Calculated properties

Crystal  Symmetry  Method  Result
Li2MoTcO6  R3  r2SCAN+U  energy gain of the lowest magnetic state found (collinear or noncollinear) over the trial's own order 0.0 meV per magnetic atom; frozen-geometry noncollinear (NCL) energy gain 0.0 meV per magnetic atom; noncollinear stabilization energy relative to the most stable collinear configuration 0.0 meV per magnetic atom; stabilisation energy of non-coplanar magnetic order with respect to the lowest-energy planar or collinear order 0.0 meV per magnetic atom; energy of the FM state above the lowest magnetic order (collinear or noncollinear) 75 meV per magnetic atom; net magnetization μ₀M with unconstrained spin directions 0.00 T
BiRuO4  C2  r2SCAN+rVV10  energy gain of the lowest magnetic state found (collinear or noncollinear) over the trial's own order 0.0 meV per magnetic atom; frozen-geometry noncollinear (NCL) energy gain 0.0 meV per magnetic atom; noncollinear stabilization energy relative to the most stable collinear configuration 0.0 meV per magnetic atom; stabilisation energy of non-coplanar magnetic order with respect to the lowest-energy planar or collinear order 0.0 meV per magnetic atom; energy of the FM state above the lowest magnetic order (collinear or noncollinear) 107 meV per magnetic atom; net magnetization μ₀M with unconstrained spin directions 0.00 T
PbCuO2  P-3m1  r2SCAN+U+rVV10  energy gain of the lowest magnetic state found (collinear or noncollinear) over the trial's own order 1.7 meV per magnetic atom; frozen-geometry noncollinear (NCL) energy gain 3.4 meV per magnetic atom; ∠(Si, Sj) for the closest spins that are neither parallel nor antiparallel 120 deg; noncollinear stabilization energy relative to the most stable collinear configuration 1.7 meV per magnetic atom; stabilisation energy of non-coplanar magnetic order with respect to the lowest-energy planar or collinear order 0.0 meV per magnetic atom; energy of the FM state above the lowest magnetic order (collinear or noncollinear) 33 meV per magnetic atom
MnC6S  Amm2  r2SCAN+rVV10  energy gain of the lowest magnetic state found (collinear or noncollinear) over the trial's own order 6.6 meV per magnetic atom; frozen-geometry noncollinear (NCL) energy gain 3.5 meV per magnetic atom; ∠(Si, Sj) for the closest spins that are neither parallel nor antiparallel 120 deg; noncollinear stabilization energy relative to the most stable collinear configuration 6.6 meV per magnetic atom; stabilisation energy of non-coplanar magnetic order with respect to the lowest-energy planar or collinear order 0.0 meV per magnetic atom; energy of the FM state above the lowest magnetic order (collinear or noncollinear) 73 meV per magnetic atom